Calculated properties

HSE06 hybrid DFT run on MoH in P63/mmc finished: theoretical band gap = 0.00 eV
HLE17 run on rhombohedral GaCdAsS in R3m, ε_biax = +1% in the (0001) plane finished: theoretical lowest direct band-gap energy E_dir = 0.830 eV
GGA-PBEsol run on trigonal Ga5InPAs5 in P3m1 finished: average volume per atom = 23.1 Å³ per atom
r2SCAN meta-GGA run on tetragonal ordered La2YSn0.5Si0.5C in I4/mmm finished: volumetric mass density = 5.721 g cm⁻³, mean nearest-neighbour distance = 2.728 Å, lattice parameter along the a axis = 7.320 Å, cell length c = 9.797 Å, mean interatomic distance between yttrium and its 2 nearest neighbouring atoms = 2.449 Å, mean interatomic distance between lanthanum and its 2 nearest neighbouring atoms = 2.588 Å
DFT-LDA run on monoclinic In2AlSe2P2 in C2/m finished: D(E) averaged from about 0.2 eV below to about 0.2 eV above E_F = 0.429 states/eV per atom
GAM run on monoclinic PbLiBr3 in P2_1/m (remark: doubtful: it includes the strain energy of another functional's geometry) finished: formation enthalpy = -1.22 eV/atom
mBEEF run on monoclinic Sc3SiTe2 in C2/m finished: D(E) averaged from about 0.4 eV below to about 0.4 eV above E_F = 0.410 states/eV per atom
DFT-LDA run on MgY2Rh in P4/mmm finished: formation enthalpy = -0.47 eV/atom